DFT results

compound & symmetry & system & method & remark & result \\
\hline
gas-phase dissociative ionization e⁻ + 4-MeC6H4NH2 → C6H6N (SMILES Nc1cc[c]cc1) + CH3⁺ + 2 e⁻ & - & parent molecule: 4-methylaniline & PBE0-D3(BJ)//ωB97X-D3(BJ) & - & thermochemical threshold E$_{th}$(0 K) 14.35 eV \\
a-SiO$_2$ slab with 4.1 surface OH per nm² & - & MoO2Cl2 adsorbed on a full inhibitor layer of ethanol (bound by EtOH + OH* → C2H5O* + H2O; 3.4 per nm²), less one molecule per cell,, lateral cell area: 1.45 nm² & r²SCAN+rVV10 & not checked against measurements; one patch of a glass that a learned potential made; the slab has a lower form & energy change on adsorption of the intact molecule (negative if bound) -0.72 eV \\
SiO2 on the polar faces of 4H-SiC & - & O atom (bonded to 2 Si at 1.61 to 1.62 Å with an angle of 165°; 2.9 Å from the defect's centre; 2.5 Å into the amorphous SiO2 from the interface at the Si face (0001) of 4H-SiC) at a Si dangling bond (backed by three C) with added F (charge 0; 0.1 Å into the 4H-SiC from the interface at the Si face (0001) of 4H-SiC) in a stack & PBEsol ΔSCF on HSE06 geometries & atoms' shifts narrowly missed their lab check; one small model of the interface & O 1s CLS vs. mean BE inside defect-free a-SiO$_2$ -0.32 eV; O 1s ΔBE (initial-state part, ref. mean BE inside a-SiO$_2$ without the defect) -0.16 eV; final-state contribution to the O 1s core-level shift relative to the mean line inside defect-free amorphous SiO$_2$ -0.16 eV \\
amorphous InGaZnO$_4$ surface with OH at an areal density of 6.9 nm⁻² & - & surface Ga atom (bonded to 3 O, and to O of the adsorbate; 1.1 Å below the adsorbate-free surface's top heavy atom) beside the adsorbed product of the step O-AlMe(OiPr)* + H2O → O-Al(OH)(OiPr)* + CH4 (earlier: AlMe2(OiPr) monomer binds at O-H and loses Me as CH4), adsorbed at an areal density of 0.86/nm² & HSE06 ΔSCF on r²SCAN+rVV10 geometries & its lab check passed, but had no case like this; one small patch, and a learned potential made the glass; the surface is metastable, as it has a lower form; its calibration, in a metal, may not carry over; the product may have lower forms & Ga 2p3/2 core-electron binding energy (CEBE) from the adsorbate-free substrate's vacuum level on a scale anchored to one measured line 1122.70 eV \\
α-Al2O3 & R-3c & Ga on Al's site, charge -2, Ga relaxed off the site, no free-carrier scattering, 1e20 defects/cm³, averaged over directions & PBEsol (partly with r²SCAN force constants) + T-matrix and Boltzmann transport & the same calculation in r2SCAN missed its lab check on dopants that give free carriers; the defect's scattering is probably a little low; may not be converged in the phonon mesh & phonon thermal conductivity at 300 K with defect-induced force-constant changes but no mass difference 27.5 W/mK \\
gas-phase dissociation HfF4(NH3)⁺ (in loosely held pieces) → HfF3(NH3)⁺ + F & - & - & ωB97M-V//ωB97X-D3(BJ) & not checked against measurements & energy change on dissociation at 0 K 2.32 eV \\
an antiparallel bilayer of HfS2 sliding from AbC AcB to AbC BaC stacking & - & under a vertical pressure of 8 GPa, sites lettered from the bottom, anions in capitals & LDA & not checked against measurements & E$_{DW}$ (shear wall, FK model) 1.385 eV/nm; tensile domain-wall energy per unit length in the FK model 2.153 eV/nm; tensile DW width (FK model) 3.52 nm \\
SiCl$_2$I$_2$ adsorbed on the Si-terminated NbSi$_2$(10$\bar{1}$2) surface & - & - & detailed balance with unit sticking on rev-vdW-DF2 & this method missed its lab check on binding energies & base-10 logarithm of the desorption rate constant in s⁻¹ at 200 °C 10.5; base-10 logarithm of the desorption rate constant in s⁻¹ at 300 °C 11.6; base-10 logarithm of the desorption rate constant in s⁻¹ at 400 °C 12.3 \\
regular Si-O bond near the interface of monoclinic HfO2(001) on amorphous SiO2 & - & 0.6 Å into the amorphous SiO2 from interface 1, total charge 0, reaction: Si-O + H2O → Si-OH + H-O & RPBE + transition-state theory with a kT/h prefactor & one path at one site in one model; the bonds that change differ from those named; not checked against measurements & common logarithm of the forward rate coefficient in s⁻¹, with zero-point correction, at 125 °C -6.0; common logarithm of the forward rate coefficient in s⁻¹, with zero-point correction, at 400 °C 2.0; log10 k$_r$ (s⁻¹, ZPE-corrected, T = 125 °C) -5.7; log10 k$_r$ (s⁻¹, ZPE-corrected, T = 400 °C) 2.1 \\
dangling bond on a silicon atom with two Si and one O nearest neighbors, in the vicinity of the HfO$_2$/Si(001) interface & - & 0.6 Å into the Si from interface 2, the lower (001) face of Si against HfO2, total charge +1, reaction: Si-H + H on an anion → bare Si + H2 & HISS + transition-state theory with a kT/h prefactor & one path at one site in one model; the reactants have a lower arrangement; the same calculation in HSE06 missed its lab check & common logarithm of the forward rate coefficient in s⁻¹, with zero-point correction, at 125 °C -7.8; common logarithm of the forward rate coefficient in s⁻¹, with zero-point correction, at 400 °C 0.9 \\
zinc blende Al0.67Sc0.33N with La on 8.33% of the cation sites & - & stress-free, one quasi-random Al28Sc16La4N48 cell & r²SCAN+rVV10 & - & CN_eff(Al) 4.0; mean bond length at Al sites 1.922 angstrom; CN_eff(Sc) 4.0; mean bond length at Sc sites 2.084 angstrom; CN_eff(La) 4.0; mean bond length at La sites 2.332 angstrom \\
one Au atom on a free-standing trigonal-prismatic (1H) NbS$_2$ monolayer lacking one S atom in the upper face and the S atom directly beneath it & - & - & RPBE on rev-vdW-DF2 geometries & the same calculation in r2SCAN+rVV10 missed its lab check & −ΔE$_{ads}$ at the most stable site, relative to the free atom 3.04 eV; transition-state energy for penetration relative to the free atom -1.45 eV; energy at the most stable site relative to an adatom on the pristine sheet -1.90 eV; saddle-point energy for permeation through the sheet, relative to an adatom on the pristine sheet -0.32 eV \\
3C-SiC & - & Zn$_\text{C}$, charge state +4, off-site Zn (interstitial–vacancy-like), free-carrier scattering neglected, defect concentration 1×10²⁰ cm⁻³ & PBEsol (partly with r²SCAN force constants) + T-matrix and Boltzmann transport & the same calculation in r2SCAN missed its lab check on dopants that give free carriers; the defect's scattering is probably a little low; from a small supercell, whose images affect the defect strongly & mean phonon-defect scattering rate τ⁻¹ at a frequency of 2 THz 1.5 ns⁻¹; mean phonon-defect scattering rate τ⁻¹ at a frequency of 3 THz 180 ns⁻¹; mean phonon-defect scattering rate τ⁻¹ at a frequency of 4 THz 260 ns⁻¹; mean phonon-defect scattering rate τ⁻¹ at a frequency of 6 THz 130 ns⁻¹; mean phonon-defect scattering rate τ⁻¹ at a frequency of 8 THz 170 ns⁻¹; mean phonon-defect scattering rate τ⁻¹ at a frequency of 12 THz 140 ns⁻¹ \\
(101) facet of anatase TiO$_2$, fluorinated with 10.3 F per nm² & - & reaction TiCl2* + F* + HCl(g) → TiCl3* + HF(g) at a top Ti atom (originally bonded to 4 O and 2 F), lateral cell area of 1.16 nm² & r²SCAN+rVV10 & not checked against measurements; a state may be metastable & energy change on ligand uptake 1.53 eV \\
gas-phase dissociative ionization e⁻ + HfMeF3 → HfF3⁺ + CH3 + 2 e⁻ & - & - & r²SCAN-D4//ωB97X-D3(BJ) & not checked against measurements & thermochemical threshold E$_{th}$(0 K) 11.29 eV \\
lone rhodium adatom at a B step on Rh(111) whose edge has ruthenium in every second site & - & - & transition-state theory on r²SCAN+rVV10 with PBEsol's prefactor & this method missed its lab check on barriers; the slab's magnetism may be an artefact; the added element's arrangement is assumed; only a scale, as the barrier is under 3 kT & terrace site-to-site jump frequency per path at 400 °C 1.2e+11 s⁻¹ \\
O vacancy occupied by a single H atom in amorphous In-Ga-Zn-O (In:Ga:Zn = 10:1:1) & - & defect charge -1, In–H bond of 1.74 Å, H to nearest O 2.74 Å & r²SCAN & a learned potential made the glass; this method's wavenumbers just missed their lab check & top harmonic frequency among the H vibrations 1728 cm-1; net Bader charge of H -0.37 e \\
splitting of chemisorbed SiBr$_2$Cl into adsorbed SiBrCl and a bromine adatom on Si-terminated TaSi$_2$(10$\bar{1}$2) & - & - & harmonic transition-state theory on optB88-vdW//rev-vdW-DF2 & the same calculation in rev-vdW-DF2 missed its lab check on barriers & log10 of the forward rate coefficient in s⁻¹ at 200 °C 10.9; log10 of the forward rate coefficient in s⁻¹ at 300 °C 11.2; log10 of the forward rate coefficient in s⁻¹ at 400 °C 11.4; log10 k$_b$ (s⁻¹ per site, unit coverages) at 300 °C 8.8 \\
one oxygen atom introduced into the amorphous Ta$_{50}$Si$_{20}$N$_{30}$ structure & - & most stable site in one supercell, with Ta atoms at 2.04, 2.12, 2.13 and 2.16 Å & r²SCAN & a learned potential made the glass & vibration frequency of the softest of the three oxygen modes in a static host 411 cm-1; O vibrational frequency (host atoms fixed, middle of three modes) 511 cm-1; highest of the three O vibrational frequencies with host atoms fixed 566 cm-1 \\
dissociative electron attachment to gas-phase AsI producing As⁻ and I & - & - & r²SCAN-D4//ωB97X-D3(BJ) & not checked against measurements & thermochemical threshold E$_{th}$(0 K) 1.40 eV \\
isolated system of one neutral silver atom and one neutral tellurium atom & - & lowest electronic state obtained, classical binary collision, repulsive part of the potential only, energy in the centre-of-mass frame & scalar-relativistic r²SCAN & not checked against measurements & momentum-transfer cross section at 100 eV 5.37 Å²; momentum-transfer cross section at 300 eV 3.55 Å²; momentum-transfer cross section at 1000 eV 2.01 Å²; momentum-transfer cross section at 3000 eV 1.09 Å² \\
non-crystalline In–Ga–Zn oxide with [In]:[Ga]:[Zn] = 5:1:6 & - & In atom (bonded to 5 O at 2.03 to 2.24 Å), pristine, quenched model 4 & r²SCAN & such values missed their lab check, which had only other elements; a learned potential made the glass & ¹¹⁵In NQCC (C_Q) 193 MHz; quadrupolar asymmetry 0.61 \\
monoclinic-phase HfO$_2$(001) capacitor with Ti$_3$AlC(001) electrodes & - & Hf atom (bonded to 7 O at 2.02 to 2.34 Å; 5.2 Å into the monoclinic HfO2(001) from the electrode's outer plane) in a stack & r²SCAN & one small model of the interface; the stack's own moments are left out & ground-state atoms-in-molecules (AIM) charge on Hf 2.72 e \\
the reaction cyclo[CH(SiCl2)CHCHCHCH]* → cyclo[CH(SiCl)CHCHCHCH]* + Cl* on Sc/Si-terminated ScSi(010) (axes c < a < b) & - & - & r²SCAN+rVV10//rev-vdW-DF2 & the same calculation in rev-vdW-DF2 missed its lab check; the program warned about an electronic state; the saddle is mainly another motion than the bond's breaking; further bonds break past the saddle & forward barrier E$_a$,fwd, referenced to the adsorbed reactant 0.51 eV \\